First-principles data

tungsten copper silicide WCuSi (space group Cmcm, orthorhombic) by DFT-r2SCAN => crystallographic density Dx 12.14 g/cm3, density of states at the Fermi level 0.38 per eV per atom
ZnCO₃·5H₂O (space group P1, triclinic) by r2SCAN+rVV10 => crystallographic density Dx 2.19 g/cm3, formation energy with respect to competing phases 30 meV/atom, atomization energy per atom 3.95 eV/atom
calcium lanthanum arsenide Ca₃La₂As₄ (space group Pnma, orthorhombic), without spin polarization by DFT-r2SCAN => crystallographic density Dx 4.47 g/cm3, atomization energy per atom 4.33 eV/atom
copper mercury sulfide Cu₃HgS₈ (space group C2/m, monoclinic) by r2SCAN+rVV10 => crystallographic density Dx 5.11 g/cm3, formation energy with respect to competing phases 55 meV/atom, atomization energy per atom 3.29 eV/atom, density of states at the Fermi level 0.37 per eV per atom
Sr₆(O₂)₇ (space group C2/m, monoclinic) by DFT-r2SCAN => crystallographic density Dx 3.93 g/cm3, formation energy with respect to competing phases 97 meV/atom, atomization energy per atom 4.32 eV/atom, density of states at the Fermi level 0.43 per eV per atom
indium tin oxide In₂SnO₅ (space group P1, triclinic) by r2SCAN+rVV10 => crystallographic density Dx 7.22 g/cm3, formation energy with respect to competing phases 36 meV/atom, atomization energy per atom 4.77 eV/atom
potassium silver telluride K₃AgTe₂ (space group Ibam, orthorhombic) by DFT-r2SCAN => crystallographic density Dx 3.10 g/cm3, atomization energy per atom 2.59 eV/atom
Th5Ir2H8O6 (space group I4/mmm) by r2SCAN+rVV10 => crystallographic density Dx 11.29 g/cm3, formation energy with respect to competing phases 33 meV/atom, atomization energy per atom 6.04 eV/atom, density of states at the Fermi level 0.21 per eV per atom
lithium aluminum chromium oxide Li₉Al₁₃Cr₆O₃₀ (space group P2/m, monoclinic) by r2SCAN+U => crystallographic density Dx 3.84 g/cm3, formation energy with respect to competing phases 60 meV/atom
K₂Pt₃TiI₆Cl₆ (space group C2/m, monoclinic) by DFT-r2SCAN => crystallographic density Dx 4.82 g/cm3, formation energy with respect to competing phases 52 meV/atom, atomization energy per atom 3.25 eV/atom
Ag2Cu2O2(SeO3) (space group P-1) by r2SCAN+rVV10 => crystallographic density Dx 6.48 g/cm3, formation energy with respect to competing phases 59 meV/atom, atomization energy per atom 3.77 eV/atom
Ba₄MnFeHfTaO₁₁F (space group P4₂/mmc, tetragonal) by DFT-r2SCAN => crystallographic density Dx 7.41 g/cm3, atomization energy per atom 6.19 eV/atom